| crystal | space group | functional | result |
|---|---|---|---|
| intermetallic CeRuIn2 | No. 63 | r²SCAN | field gradient Vzz (Ru) 20.0 ×10²¹ V/m²; field gradient's asymmetry (Ru) 0.14; quadrupole coupling size (Ru) 223 MHz; highest NQR line (Ru) 66.6 MHz; field gradient Vzz (In) 4.62 ×10²¹ V/m²; field gradient's asymmetry (In) 0.37 |
| Ba2Pt6GaAs (barium platinum gallium arsenide) | No. 166 | r²SCAN | nearest neighbours (Pt–As) 2.45 Å; nearest neighbours (Pt–Ga) 2.53 Å; nearest neighbours (Ba–Pt) 3.30 Å |